Simulation summary

r²SCAN+rVV10 run on Gd_Hf–V_O pair at the 180° (100) DW in polar o-phase Hf₀.₅Zr₀.₅O₂ (Pca2_1), with the tetragonal pattern reversed and the polar layers in register, cations ordered in planes that alternate along c, charge +1, defect at (0, 0, 0) and (0.25, -0.25, 0.25) of the non-polar parent's cell, 3-fold O site, one defect per 51 Å² of wall finished: shortest bond length of Gd at its most favorable position at the domain wall = 2.16 Å, net Bader charge of Gd at its preferred position at the wall = 2.19 e, shortest bond length of Gd in the energetically favored domain = 2.13 Å, Bader charge on Gd in the energetically favored domain = 2.17 e
transition-state theory on rev-vdW-DF2//r²SCAN+rVV10 run on (110) MgF₂ surface, ligand transfer F* + SnCl4 → Cl* + SnFCl3, which hands Cl to a top Mg atom (originally bonded to 5 F), 1.58 nm² cell (remark: r2SCAN+rVV10 missed its lab check on barriers; a higher saddle may lie on the way; a lower path may exist; the products lie above the transition state; the saddle may be that of another motion) finished: base-10 logarithm of the forward rate per unoccupied site in s⁻¹, from the gas at 1 Torr, 150 °C = 2.3, base-10 logarithm of the forward rate per unoccupied site in s⁻¹, from the gas at 1 Torr, 250 °C = 1.8, base-10 logarithm of the forward rate per unoccupied site in s⁻¹, from the gas at 1 Torr, 350 °C = 1.5, log10(k/s⁻¹) from the adsorbed state at 150 °C = 4.2, log10(k/s⁻¹) from the adsorbed state at 250 °C = 5.7, log10(k/s⁻¹) from the adsorbed state at 350 °C = 6.7
rev-vdW-DF2//r²SCAN+rVV10 run on (001) SnF₄ surface, reaction Sn* + F* + CF3COOH(g) → Sn(CF3COO)* + HF(g) at a top Sn atom (originally bonded to 6 F), 1.65 nm² cell (remark: not checked against measurements) finished: reaction energy of the ligand uptake step = 0.11 eV
PBE0-D3(BJ)/SMD//B3LYP-D4 with no outer waters run on aqueous conversion of [Hf(C5H9NO2)(OH)4(H2O)] (octahedral, singlet, ligand bound by 1 carboxyl O, protonated at amine N) to [Hf(C5H8NO2)(OH)3(H2O)2] (pentagonal bipyramidal, singlet, ligand bound by 1 amine N and 1 carboxyl O), balanced by liquid water; ligand, in any protonation state: L-prolinate (remark: not checked against measurements) finished: standard Gibbs energy change at 25 °C = 20.5 kJ/mol
r²SCAN molecular dynamics run on structurally rearranged amorphous Si₃N₄ surface bearing NH₂ and NH groups, one impact of a neutral 35 eV Ar atom, incident along the normal, on a line that passes 1.12 Å from N 4.2 Å below the top and 0.41 Å from Si 5.2 Å below the top, slab at 0 K, depths below the host's highest atom, negative above it (remark: one trajectory, not a mean; a learned potential made the glass) finished: projectile–nearest-atom separation at 1 fs = 2.98 Å, projectile–nearest-atom separation at 6 fs = 2.57 Å, projectile–nearest-atom separation at 11 fs = 2.29 Å, projectile–nearest-atom separation at 16 fs = 2.22 Å, projectile–nearest-atom separation at 21.1 fs = 2.37 Å, projectile–nearest-atom separation at 26.2 fs = 2.31 Å
r²SCAN+rVV10//rev-vdW-DF2 run on HI(ads) → H(ads) + I(ads) over Ir(111) at 7.8 nm⁻² CO precoverage, 1.03 nm² cell (remark: the same calculation in rev-vdW-DF2 missed its lab check on clean surfaces' barriers; the layer rearranges into a higher form than its reference, and a lower one may exist; an adsorbed state may be short-lived; the saddle is mainly another motion than the bond's breaking) finished: forward barrier Ea,fwd, referenced to the adsorbed reactant = 0.03 eV
HSE06 on r²SCAN+rVV10 geometries run on polar orthorhombic Hf₀.₅Zr₀.₅O₂ with Ce substituting for 12.5% of the cations, clamped to the polar phase's (111) plane at 0% biaxial strain, in its own lowest orientation, one quasi-random Hf14Zr14Ce4O64 cell (remark: not checked against measurements) finished: offset of the highest occupied level from that of the polar Pca2_1 film, aligned at the anions = 0.00 eV, CBO with respect to the polar Pca21 film, aligned at the anions = 0.00 eV
r²SCAN run on wurtzite GaN (P63mc), Li on Ga's site next to O on N's site, net spin 1 μB at charge 0 and 0 μB at charge -1 finished: mass-weighted lattice relaxation ΔQ between the 0 and -1 charge states = 1.31 amu^½ Å, maximum atomic displacement between charge states 0 and -1 = 0.17 Å
r²SCAN run on Al/P co-substituted Pca2₁ Hf₀.₅Zr₀.₅O₂ (Al on 3.12% of cation sites, P on 3.12% of cation sites), stress-free, one quasi-random Hf15Zr15AlPO64 cell, uniform polarization reversal with the polar and spacer layers swapping roles (remark: not checked against measurements) finished: ΔE(reversed − initial), same dopant site occupancy = -14.7 meV per formula unit, half the switched polarization along c = 41.5 μC cm⁻²
GGA-PBEsol run on TaAl₃ (No. 139), D022 structure, in uniaxial strain normal to (100), lateral lattice held (remark: not checked against measurements; in r2SCAN an instability sets in before the peak) finished: ideal strength with lateral strains fixed at zero (first peak in true stress) = 29.3 GPa, critical engineering strain εc at peak tensile stress = 27 %
r²SCAN with half a core hole run on a-InZnO (In:Zn = 2:1), O atom (of those within 4 Å) whose 1s level changes most at an O vacancy (charge 0) (remark: such values missed their lab check; a learned potential made the glass; some sites may ionize in a larger cell; some sites aren't minima in HSE06; some sites include a lasting rearrangement of the glass) finished: arithmetic mean of the oxygen K-edge onsets of the 5 sites whose bonding environment is 4 In (defined at 0.25 Mb, 1 eV spectral broadening, energy axis calibrated with the measured ZnO peak) = 530.75 eV, O K-edge XAS centroid (528–548 eV, 1 eV broadening, calibrated to the measured ZnO peak, averaged over 23 sites) = 538.12 eV, normalized first moment of the O K-edge XAS over 528–548 eV (1 eV broadening, energy axis aligned to the experimental ZnO peak, lowest of 23 sites) = 537.74 eV, spectral centre of mass of the O K-edge absorption (528 to 548 eV, 1 eV smearing, calibrated using the measured peak of ZnO, maximum among 23 sites) = 538.83 eV, site-to-site variation (1σ) in the O K-edge XAS centroid energy across 23 sites = 0.24 eV, spectral center of mass of the oxygen K-edge XAS within 528–548 eV, after 1 eV broadening and alignment to the measured ZnO peak, mean over the 7 oxygen sites 3-fold coordinated by indium = 538.02 eV
PBE0-D3(BJ)//ωB97X-D3(BJ) run on the reactant complex of the gas-phase protolysis TiHF3 + H2 → TiH2F2 + HF, singlet (remark: not checked against measurements) finished: ΔH_298 with respect to the isolated reactants = 1.2 kJ/mol
CCSD(T)//ωB97X-D3(BJ) run on gas-phase dissociative electron attachment e⁻ + ZnEt2(NH3) → ZnEt(NH3) + C2H5⁻ (remark: not checked against measurements) finished: Eth (thermochemical, 0 K) = 3.22 eV
r²SCAN+rVV10 run on a-SiO₂ terminated by OH at an areal density of 4.1 nm⁻², band of the rock of CH3 bonded to Si (mixed with the motion of the slab's own bonds; the 2nd highest in wavenumber of 3 such; 3 modes per cell) at the reacting site after the step O-H* + SiMe3(NC4H8) → O-SiMe2(NC4H8)* + CH4, 1.5 nm² cell (remark: such values missed their lab check in r2SCAN+rVV10; one small patch, and a learned potential made the glass; the product may have lower forms) finished: harmonic wavenumber of the lowest mode in the band = 730 cm^-1, harmonic wavenumber of the highest mode in the band = 749 cm^-1
r²SCAN on HSE06 geometries run on monoclinic Ga₂O₃, defect pair of S incorporated on the O sublattice and Li incorporated on the Ga sublattice, charge +1, spin 1/2, on the Ga site with 4 O at a mean 1.84 Å and the O site with 3 Ga at a mean 1.91 Å, about C1 symmetry, nucleus: O with 1 S at 1.59 Å, 1 Ga at 1.94 Å and 1 Li at 1.94 Å, 1.59 Å from the atom with the most spin (remark: this charge is never the stable one) finished: ¹⁷O CQ = -10.1 MHz, spin density integrated over the atom's Voronoi cell = 0.139 electrons
rev-vdW-DF2 run on Me-amd* on Al-terminated NiAl(100), 1.0 nm² cell, Me-amd: N,N'-dimethylacetamidinate finished: Φ at 1.0 adsorbates per nm² = 3.09 eV, layer-averaged Bader charge of the adsorbates at a surface density of 1.0 nm⁻² = -1.00 e, Φ at 2.0 adsorbates per nm² = 2.42 eV, layer-averaged Bader charge of the adsorbates at a surface density of 2.0 nm⁻² = -1.03 e, Φ at 3.0 adsorbates per nm² = 1.94 eV, layer-averaged Bader charge of the adsorbates at a surface density of 3.0 nm⁻² = -1.04 e
DD-r²SCAN run on BN (No. 216), Cr incorporated on the B sublattice, net spin 2 μB at charge +1 and 3 μB at charge 0 (remark: such values missed their lab check) finished: lattice relaxation energy in charge state +1, starting from the relaxed structure of charge state 0 = 0.70 eV, Huang–Rhys factor on the q = +1 potential energy surface, starting from the q = 0 structure = 9.9, effective phonon energy at charge +1, +1/0 configuration coordinate = 62 meV, lattice relaxation energy in charge state 0, starting from the relaxed structure of charge state +1 = 0.70 eV, Huang–Rhys factor on the q = 0 potential energy surface, starting from the q = +1 structure = 9.6, effective phonon energy at charge 0, +1/0 configuration coordinate = 64 meV
r²SCAN run on hexagonal wurtzite CdS (P6₃mc) containing 2.8×10²⁰ I per cm³ on S sites, 1.39% of them, periodic array of neutral dopants, at the undoped r2SCAN+rVV10 lattice, no spin-orbit coupling (remark: not checked against measurements) finished: number of conduction electrons per impurity atom = 1
r²SCAN+rVV10 on rescaled rev-vdW-DF2 geometries run on Hf_Mo in Mo(100) (site depth 1.4 Å) (remark: the same calculation in rev-vdW-DF2 missed its lab check on pure metals; run without spin, though it may be magnetic) finished: E_f(Hf_Mo) with respect to solid Hf and Mo = -0.11 eV, segregation energy relative to the equivalent site 4.6 Å below the surface (negative if this site is favored) = -0.06 eV
HSE06 on r²SCAN geometries run on a-InZnO (In:Zn = 1:3), H atom (neighbours In at 1.81 Å (which has 4 O), Zn at 1.94 Å (3 O), Zn at 2.20 Å (4 O); nearest O at 2.57 and 2.64 Å) at an O vacancy holding two H (charge +2; as one H on metal and a hydroxyl; the missing O was bonded to 1 In and 3 Zn; nearest metals In at 1.9 Å, Zn at 2.2 Å, Zn at 2.2 Å, Zn at 2.3 Å and In at 3.3 Å) (remark: such values missed their lab check, which had only other elements; a learned potential made the glass) finished: ²H NMR quadrupolar coupling parameter C_Q = 0.045 MHz, asymmetry parameter of the nuclear quadrupole interaction = 0.58
HSE06 on r²SCAN geometries run on V-doped β-Ga₂O₃ (C2/m, 8.33% of Ga sites substituted, 3.2×10²¹ cm⁻³), periodic array of neutral dopants, site beside 6 O, at the undoped r2SCAN lattice, no spin-orbit coupling (remark: not checked against measurements) finished: VBM shift upon doping, with host-core alignment = -0.019 eV, valence-band-edge spectral weight after doping = 98 %, V character at the top of the valence band = 0.3 %, VBM spin splitting (minority − majority) = 0.007 eV, CBM energy of the doped crystal relative to the pristine CBM, after alignment at the host cores = 0.229 eV, remaining spectral weight at the bottom of the conduction band = 96 %
B3LYP-D4/C-PCM run on intermediate in the aqueous cleavage of the Ge-Ge bond of GeH(GeH3)2-GeH3 (a cluster model of germanium) by F⁻ with NH4⁺, 3 further explicit waters, etchant at 1 mol/L, its parts already together, direct path with no adduct; at this point: with the bond broken and a new group on the center finished: Ge–Ge distance to the leaving group = 4.543 Å, interatomic distance between Ge and F in the new bond = 1.904 Å, entering group–reaction centre–leaving group bond angle = 136 deg
r²SCAN+rVV10 run on Ca-doped layered hexagonal ZnO (8.33% of cation sites, layers held flat), clamped to the wurtzite phase's (0001) plane at +1% biaxial strain, one quasi-random Zn44Ca4O48 cell (remark: the same calculation in HSE06 missed its lab check) finished: calculated VBM–CBM gap (counting any defect levels) = 1.71 eV
r²SCAN ΔSCF run on amorphous Ga-Zn oxide (Ga:Zn = 1:2), O atom (neighbours Ga at 1.86 Å (which has 4 O), Ga at 1.91 Å (3 O), Zn at 1.99 Å (4 O); 2.02 Å from the defect) at an O vacancy (charge 0; the missing O was bonded to 1 Ga and 3 Zn; nearest metals Ga at 1.4 Å, Zn at 2.0 Å, Zn at 2.4 Å, Zn at 2.5 Å and Ga at 3.4 Å) (remark: not checked against measurements; a learned potential made the glass; includes a lasting rearrangement of the glass) finished: O 1s binding energy relative to the average for oxygen in the defect-free film = -0.36 eV
PBEsol on r²SCAN+rVV10 geometries run on SrO/BaO superlattice (rock salt, (111) orientation), 2 and 2 cation planes in turn, stress-free, space group R-3m, pseudocubic axes a ≤ b ≤ c (remark: this method missed its lab check) finished: high-frequency dielectric constant along a = 4.12, ε∞ (E ∥ b) = 4.12, optical permittivity ε∞ along c = 4.12
r²SCAN+rVV10 run on Si₄₄O₆₆ model of amorphous SiOₓ with x = 1.5, one He atom, at one cell's bottleneck, in a ring of 10 Si and 9 O atoms, centred 2.55 Å from the nearest atom of the undisturbed glass, closest contact He to O 2.58 Å, at the transition state (remark: the glass is a bond-switching model) finished: Bader charge on He = -0.01 e, maximum atomic displacement of the glass = 0.06 Å, glass-network distortion energy ΔE_dist = 0.00 eV
LAK with a full core hole on r²SCAN geometries run on low-density non-crystalline InGaZnO₄ (mass density 4.75 g/cm³), O atom (neighbours In at 2.08 Å (which has 5 O), In at 2.09 Å (6 O), In at 2.12 Å (5 O)), defect-free, quenched sample 6, 1 eV broadening, energy scale calibrated to ZnO's measured peak (remark: such values missed their lab check; a learned potential made the glass) finished: onset energy of the oxygen K-edge NEXAFS spectrum at the 0.25 Mb level = 531.05 eV, O K-edge absorption centroid position in the 528–548 eV window = 538.04 eV, O K-edge XANES peak energy (peak 1 of 2) = 532.9 eV, O K-edge XAS peak position (peak 2 of 2) = 537.8 eV
ωB97M-V//ωB97X-D3(BJ) run on gaseous MoCl5(hmds), name: (bis(trimethylsilyl)amido)pentachloromolybdenum finished: Mo 4d contribution to the orbital occupied by the extra electron at the optimized anion geometry = 63 %, Cl 3p contribution to the orbital occupied by the extra electron at the optimized anion geometry = 34 %, rms radius of the added electron's orbital at the anion equilibrium geometry = 1.7 Å
ωB97M-V/C-PCM//B3LYP-D4 run on aqueous oxidation of the Ge-Ge bond of GeH3-GeH3 (a cluster model of germanium) by H2O2 with HF, 3 further explicit waters, etchant at 1 mol/L, its parts already together, one-step oxidation (remark: this method missed its lab check; probably too high, as this functional overestimates saddles with a long O-O bond) finished: Gibbs free energy of activation from the separated reactants, 2 × Ge–O formed, Ge–Ge and O–O broken, H transferred, T = 25 °C = 172.3 kJ/mol
rev-vdW-DF2//r²SCAN+rVV10 run on Si(100)-2×1 with the dangling bond of every dimer atom saturated by one H, etch step (*Si)2(*SiH)SiF + HF(g) + H2O(g) → (*Si)(*SiH)SiF2 + *SiH + H2O(g) (HF breaking the Si-Si back bond, with H2O as the proton's relay; doped with P; P in place of a subsurface Si, two bonds from the site), 1.18 nm² cell (remark: not checked against measurements; a state is metallic, and so sensitive to the k-mesh) finished: co-adsorption energy of the two reactant molecules (negative if bound) = -0.86 eV, energy of reaction for the most favourable site examined, with reactants and products at infinite separation = -0.74 eV
ωB97X-D3(BJ) run on precursor complex in the gas-phase ligand metathesis of ScH₂Cl with BH₃ giving ScH₃ and BH₂Cl, singlet finished: entropy with respect to the infinitely separated reactants (298 K, 1 bar) = -141.5 J/(mol K), d(Sc–B) of the additional bond between the reactants = 2.25 Å, Sc-B MBO (additional reactant–reactant bond) = 0.54, d(Sc–H) of the additional bond between the reactants = 2.06 Å, Sc-H MBO (additional reactant–reactant bond) = 0.29, d(H–B) of the additional bond between the reactants = 1.25 Å
GGA-PBEsol run on fcc Cu Σ5 (210)[001] symmetric tilt GB with C on an interstitial site, one C atom per 0.14 nm² of boundary, pulled along its normal at 0 K with the lateral lattice held, 30-site bicrystal 3.6 Å across at its narrowest with boundaries 12 Å apart, strain counted from the clean bicrystal's length, tension positive finished: normal stress at 18% elongation = 20.9 GPa, normal stress at 21% elongation = 22.0 GPa, normal stress at 24% elongation = 22.8 GPa, normal stress at 25.5% elongation = 23.0 GPa